First-principles data

According to MACE-MPA-0 (machine-learned potential), Cu2ScGaO4 (space group P-3m1) (superlattice period 1 + 1) has an incompressibility of 131 GPa.

According to PBE+D3(BJ), MoSeTe (space group P-6m2) has an incompressibility of 53 GPa.

At the EAM (force field) level, CoAgCu2 (space group I4/mmm) (remark: not the ground state) shows an incompressibility of 123 GPa.

According to SevenNet-0 (machine-learned potential), HfTiCO (space group R3m) has an incompressibility of 171 GPa.

According to EAM (force field), CoNiCu2 (space group P4mm) has an incompressibility of 137 GPa.

According to PET-OMAD-S (machine-learned potential), SrLaGe4 (space group P6/mmm) (superlattice period 1 + 1) has an incompressibility of 53 GPa.

At the MACE-MPA-0 (machine-learned potential) level, Ga6As4BiSb (space group P-4m2) (superlattice period 1 + 1) shows an incompressibility of 51 GPa.

At the MACE-MPA-0 (machine-learned potential) level, CsRbCa2Y2Te6 (space group C2/m) (superlattice period 2 + 2) shows an incompressibility of 16 GPa.

At the SevenNet-0 (machine-learned potential) level, NaLiMgGeO4 (space group C2/m) (superlattice period 2 + 2) shows an incompressibility of 98 GPa.

At the SevenNet-l3i5 (machine-learned potential) level, RuCoZnSi (space group F-43m) shows an incompressibility of 211 GPa.

According to PBE+D3(BJ), WSeS (space group P-3m1) (4 + 4 superlattice) has an incompressibility of 62 GPa.

According to EAM (force field), CoPtNi4Cu2 (space group P3m1) (superlattice period 1 + 1) has an incompressibility of 152 GPa.

At the MACE-MPA-0 (machine-learned potential) level, AgCuNiIn (space group P4/mmm) (superlattice period 1 + 1) shows an incompressibility of 106 GPa.

According to SevenNet-0 (machine-learned potential), TaNb5C3N3 (space group P-62m) (superlattice period 2 + 2) has an incompressibility of 273 GPa.

At the MACE-MPA-0 (machine-learned potential) level, TiNbCo2Pt2Al2 (space group Pmmm) (1 + 1 superlattice) shows an incompressibility of 190 GPa.

At the PET-MAD-S 1.6 (machine-learned potential) level, TaNbCN (space group P321) (superlattice period 1 + 1) shows an incompressibility of 278 GPa.